| Compound | Symmetry | System | Method | Remark | Work-function shift Δφ with respect to the clean surface [eV] |
|---|---|---|---|---|---|
| Ag | Fm-3m | adsorbed atomic Cl on the (111) surface, unreconstructed, with the B step (close-packed, with a triangular microfacet), on the vicinal (332) surface with terraces 13.2 Å wide, one Cl per 8.6 Å of step, with Cl in the terrace's middle, in an fcc hollow, bonded to 3 Ag of the terrace | PBEsol | converged only to about 0.04 eV | 0.14 |
| Cu | Fm-3m | solute Sn on the (111) surface, unreconstructed, with the A step (close-packed, with a square microfacet), on the vicinal (557) surface with terraces 12.4 Å wide, one Sn per 7.6 Å of step, with Sn in place of a top-layer Cu atom at the step's foot | PBEsol | converged only to about 0.04 eV | 0.03 |